1. ScSbO4 (space group No. 14), at 300 K: r2SCAN meta-GGA 50% thermal conductivity accumulation frequency 93 1/cm, 90% thermal conductivity accumulation frequency 218 1/cm
2. PbFCl-type BaBrF, at 600 K: r²SCAN+rVV10 50% thermal conductivity accumulation frequency 53 1/cm, 90% thermal conductivity accumulation frequency 105 1/cm
3. CsHoSiS4 (space group P212121), at 300 K: r²SCAN+rVV10 50% thermal conductivity accumulation frequency 40 1/cm, 90% thermal conductivity accumulation frequency 121 1/cm
4. low-temperature 2H-BaMnO3, at 600 K: r²SCAN+U 50% thermal conductivity accumulation frequency 237 1/cm, 90% thermal conductivity accumulation frequency 439 1/cm